Q: What does HSE06 give for SrLa2Se2S2 in Fdd2, no. 43?
A: The atomic volume is 25.7 A^3/atom.

Task: estimate the r2SCAN result for Be2Si2C3 in I-4m2, no. 119.
Answer: static relative permittivity 12.6

Task: estimate the r2SCAN+rVV10 result for luzonite-type InGa3N4.
Answer: E_form -0.52 eV atom⁻¹

Task: estimate the the Bethe-Salpeter equation for an X-ray absorption spectrum (on r2SCAN's bands) result for NF3·3HF in R-3, no. 148.
Answer: BSE-calculated cross-section σ at the first peak of the nitrogen K-edge NEXAFS spectrum 25.07 Mb

Task: estimate the Boltzmann equation in r2SCAN+rVV10 result for Sb2Se2S in Pnma, no. 62 (temperature: 300).
Answer: Tr(κL)/3 at 300 K from DFT (r2SCAN) and the Boltzmann transport equation 1.15 W m-1 K-1, mean phonon Γ/ω at 300 K (r2SCAN BTE) 5.22 % and coherence fraction κC/(κP + κC) at 300 K from r2SCAN BTE calculations 19.78 %

Q: What does an independent-particle absorption spectrum (r2SCAN, shifted to HSE06's gap) give for Ba2ZrO3(TeO3) in Cm, no. 8?
A: The theoretical absorption onset offset E_onset − Eg is 0.30 eV, the optical anisotropy Δn (589 nm) is 0.093 and the real refractive index (589 nm) is 2.21.

Task: estimate the HSE06 result for GeSeS in Pnna, no. 52.
Answer: theoretical energy gap 1.53 eV

Task: estimate the r2SCAN+rVV10 result for SiB6As in P-1, no. 2.
Answer: G 130 GPa and modulus of elasticity 307 GPa

Task: estimate the HSE06 result for strontium metatantalate (SrTa2O6) in P4/mmm, no. 123.
Answer: theoretical energy gap 3.63 eV
Experimentally, SrTa2O6 (phase not stated) has a band gap of 4.4 eV (powder).

Q: What does r2SCAN give for ZrMo6S8 in P-1?
A: The mass density is 5.52 g/cm3, the signed distance to the hull of all other phases (positive above) is -20 meV per atom and the cohesion energy is 5.17 eV atom⁻¹.

Q: What does HSE06 give for PdPt7S8 in P-4, no. 81?
A: The net magnetic moment μ is 0.00 μ_B/atom.

Q: What does r2SCAN+rVV10 give for HgZn2BeSe4 in I-42m?
A: The atomic volume is 22.3 A^3/atom.

Q: What does G0W0@r2SCAN give for Cu4Zn3Al in Im-3m, no. 229?
A: The inelastic mean free path of electrons at 5 eV from one-shot GW is 5.1 nm, the G0W0 quasiparticle lifetime of holes 2 eV below the Fermi level is 15.1 fs and the inelastic scattering length of holes at 2 eV in the G0W0 approximation is 9.1 nm.

Q: What does HSE06 give for Sn3Ge4Si in C2?
A: The theoretical energy gap is 0.56 eV.

Q: What does r2SCAN give for KNb(BO3)2 in R-3?
A: The mass density is 3.31 g/cm3, the signed distance to the hull of all other phases (positive above) is 20 meV per atom and the cohesion energy is 6.35 eV atom⁻¹.

Task: estimate the r2SCAN+D4 result for HfCu in P4/nmm.
Answer: G 59 GPa and modulus of elasticity 156 GPa

Q: What does r2SCAN+rVV10 give for Ag3AuGa4Te8 in P-4?
A: The mass density is 6.30 g/cm3, the signed distance to the hull of all other phases (positive above) is 11 meV per atom and the cohesion energy is 3.12 eV atom⁻¹.

Task: estimate the r2SCAN+U result for FeMoO3 in R3c, no. 161.
Answer: atomic volume 11.1 A^3/atom

Task: estimate the r2SCAN result for calcium diazenide (CaN2) in I4/mmm, no. 139.
Answer: root mean square Fermi velocity 2.44 10⁵ m/s

Task: estimate the HSE06 with spin-orbit coupling where it matters, at 300 K result for LiInGaAsS2 in Imm2.
Answer: hole density-of-states effective mass (HSE06) 2.02 mₑ

Task: estimate the r2SCAN result for silicon ditelluride (SiTe2) in Fdd2, no. 43.
Answer: atomic volume 37.0 A^3/atom

Q: What does Boltzmann equation in r2SCAN+U give for Pr2Cu2O5 in Pbam, no. 55 (temperature: 300)?
A: The mean fractional phonon linewidth ⟨Γ/ω⟩ at T = 300 K from r²SCAN+U is 3.4 % and the relative contribution of phonon coherences to the lattice thermal conductivity at 300 K (BTE, r2SCAN+U) is 23.78 %.

Q: What does r2SCANh give for Cs12Li5AuTa6O24 in Cm, no. 8?
A: The mass density is 5.42 g/cm3 and the signed distance to the hull of all other phases (positive above) is 30 meV per atom.

Q: What does PBEsol+DMFT at 600 K with no U on the anions, paramagnetic, at long wavelengths give for Mn2PtO6 in P21212, no. 18?
A: The zero-frequency electronic refractive index n(0) within DMFT is 3.28.